crystal; symmetry; theory; dimensionless e-ph coupling constant
Zr₃Nb₄Zn; P4/mmm, tetragonal; linear response in PBEsol; 0.93